* tetragonal Cu2Co(001) slab [I4/mmm, No. 139], film thickness 22.5 Å: DFT-PBE mean distance to the nearest neighbour 2.497 Å, distance between the film's outermost nuclei 20.55 Å, shortest distance between two atoms 2.497 Å
* orthorhombic AgLi2Sb(100) slab [Cmcm, No. 63], film thickness 4.0 Å: DFT-PBE mean distance to the nearest neighbour 2.661 Å, distance between the film's outermost nuclei 2.603 Å, shortest distance between two atoms 2.603 Å
* α-Ti [P63/mmc], (10-10) surface, 7.6 Å film: DFT-PBE mean distance to the nearest neighbour 2.804 Å, distance between the film's outermost nuclei 5.769 Å, shortest distance between two atoms 2.796 Å
* tetragonal Mn2Sb(100) slab [P4/nmm, No. 129], film thickness 3.9 Å: DFT-PBEsol (remark: not the ground state) mean distance to the nearest neighbour 2.629 Å, distance between the film's outermost nuclei 2.898 Å, shortest distance between two atoms 2.609 Å
* cubic KF(001) slab [Fm-3m, No. 225], film thickness 10.8 Å: DFT-PBE mean distance to the nearest neighbour 2.684 Å, distance between the film's outermost nuclei 8.117 Å, shortest distance between two atoms 2.680 Å
* In2S3 [R-3c], (0001) surface, 8.9 Å film: DFT-PBE mean distance to the nearest neighbour 2.606 Å, distance between the film's outermost nuclei 6.088 Å, shortest distance between two atoms 2.541 Å
* Cu2Al3 [C2/m], (010) surface, 4.4 Å film: DFT-PBEsol mean distance to the nearest neighbour 2.549 Å, distance between the film's outermost nuclei 3.480 Å, shortest distance between two atoms 2.540 Å
* tetragonal FeSe [P4/nmm, No. 129], 2D sheet, 4-layer slab: rev-vdW-DF2 (remark: doubtful) mean distance to the nearest neighbour 2.300 Å, height between the outermost atoms 19.33 Å, mean spacing of the layers 5.504 Å
* Ti2CuAl [Pmmm], (110) surface, 4.6 Å film: DFT-r2SCAN mean distance to the nearest neighbour 2.579 Å, distance between the film's outermost nuclei 3.297 Å, shortest distance between two atoms 2.524 Å
* hexagonal CoRh(10-10) slab [P63/mmc, No. 194], film thickness 9.1 Å: DFT-PBEsol mean distance to the nearest neighbour 2.484 Å, distance between the film's outermost nuclei 8.118 Å, shortest distance between two atoms 2.448 Å
* monoclinic B4N3P(010) slab [Cm, No. 8], film thickness 4.1 Å: DFT-PBEsol mean distance to the nearest neighbour 1.541 Å, distance between the film's outermost nuclei 3.589 Å, shortest distance between two atoms 1.429 Å
* tetragonal Pd2ScNa(110) slab [P4/mmm, No. 123], film thickness 9.1 Å: DFT-PBE mean distance to the nearest neighbour 2.792 Å, distance between the film's outermost nuclei 7.398 Å, shortest distance between two atoms 2.643 Å
* trigonal LuYLa2O6(11-20) slab [P3m1, No. 156], film thickness 5.7 Å: DFT-PBE (remark: doubtful: the cell's symmetry or starting geometry may have kept it from a lower structure) mean distance to the nearest neighbour 2.197 Å, distance between the film's outermost nuclei 4.614 Å, shortest distance between two atoms 2.017 Å
* orthorhombic Cs2O(001) slab [Pnnm, No. 58], film thickness 8.4 Å: DFT-PBEsol mean distance to the nearest neighbour 2.729 Å, distance between the film's outermost nuclei 7.714 Å, shortest distance between two atoms 2.725 Å
* GaAl4PAs4 [R3m], (11-20) surface, 4.0 Å film: DFT-PBE mean distance to the nearest neighbour 2.387 Å, distance between the film's outermost nuclei 2.559 Å, shortest distance between two atoms 2.303 Å
* orthorhombic TiTaO4(010) slab [Cmmm, No. 65], film thickness 3.4 Å: DFT-PBE mean distance to the nearest neighbour 1.970 Å, distance between the film's outermost nuclei 2.555 Å, shortest distance between two atoms 1.962 Å
* rhombohedral ordered Ga0.5Al0.5N(11-20) slab [R3m, No. 160], film thickness 6.3 Å: DFT-PBEsol mean distance to the nearest neighbour 1.843 Å, distance between the film's outermost nuclei 4.832 Å, shortest distance between two atoms 1.794 Å
* hcp Ni(0001) slab, film thickness 11.9 Å: DFT (LDA) mean distance to the nearest neighbour 2.411 Å, distance between the film's outermost nuclei 9.882 Å, shortest distance between two atoms 2.407 Å
* β-Sn3N4(0001) slab, film thickness 5.2 Å: DFT-PBEsol mean distance to the nearest neighbour 2.010 Å, distance between the film's outermost nuclei 4.799 Å, shortest distance between two atoms 1.938 Å
* rhombohedral AlGaO3(10-11) slab [R-3, No. 148], film thickness 12.1 Å: DFT-PBEsol mean distance to the nearest neighbour 1.836 Å, distance between the film's outermost nuclei 11.86 Å, shortest distance between two atoms 1.750 Å
* tetragonal AgCo3(100) slab [I4/mmm, No. 139], film thickness 3.7 Å: DFT-PBE mean distance to the nearest neighbour 2.455 Å, distance between the film's outermost nuclei 3.184 Å, shortest distance between two atoms 2.391 Å
* rhombohedral BiAsSeTe2 [R3m, No. 160], 2D sheet, 3-layer slab: PBE+D3(BJ) mean distance to the nearest neighbour 2.912 Å, height between the outermost atoms 26.27 Å, mean spacing of the layers 9.673 Å
* GeSiO4 [P21], (100) surface, 8.8 Å film: DFT-PBE mean distance to the nearest neighbour 1.655 Å, distance between the film's outermost nuclei 6.469 Å, shortest distance between two atoms 1.609 Å
* B2 RhY(110) slab [Pm-3m, No. 221], film thickness 4.8 Å: DFT-PBEsol mean distance to the nearest neighbour 2.751 Å, distance between the film's outermost nuclei 2.527 Å, shortest distance between two atoms 2.751 Å
* AlGa2P2Sb, (11-20) slab, about 8 Å thick, orientation given in the ordered crystal's axes, with bismuth in place of the outermost antimony: DFT-PBEsol mean distance to the nearest neighbour 2.392 Å, height between the outermost atoms 7.458 Å, distance from a replaced site to the nearest atom of the rest of the film 2.674 Å
* orthorhombic ordered Hf0.5Zr0.5TiN(100) slab [Cmmm, No. 65], film thickness 3.5 Å: DFT-PBEsol mean distance to the nearest neighbour 2.094 Å, distance between the film's outermost nuclei 2.539 Å, shortest distance between two atoms 2.016 Å
* monoclinic MgCaO4(001) slab [P21/c, No. 14], film thickness 10.3 Å: DFT-PBEsol mean distance to the nearest neighbour 1.725 Å, distance between the film's outermost nuclei 8.787 Å, shortest distance between two atoms 1.490 Å
* SnPtSe4 [C2/m], sheet, 2 layers: PBE+D3(BJ) mean distance to the nearest neighbour 2.560 Å, height between the outermost atoms 8.540 Å, mean spacing of the layers 5.501 Å
* FeNiTe2 [P-3m1], (11-20) surface, 3.9 Å film: DFT-PBEsol (remark: doubtful) mean distance to the nearest neighbour 2.476 Å, distance between the film's outermost nuclei 2.562 Å, shortest distance between two atoms 2.467 Å
* GeBiGaSe4, 2D sheet: DFT-PBE mean distance to the nearest neighbour 2.638 Å, height between the outermost atoms 10.53 Å, lattice constant a 3.904 Å, lattice constant b 6.983 Å, mean distance from Ga to its 6 nearest neighbours 2.813 Å
* MnP-type NiSi [Pnma], (100) surface, 7.7 Å film: DFT-PBE mean distance to the nearest neighbour 2.284 Å, distance between the film's outermost nuclei 6.746 Å, shortest distance between two atoms 2.249 Å
* hexagonal PtMn3(10-10) slab [P63/mmc, No. 194], film thickness 8.9 Å: DFT (LDA) (remark: doubtful) mean distance to the nearest neighbour 2.328 Å, distance between the film's outermost nuclei 7.213 Å, shortest distance between two atoms 2.234 Å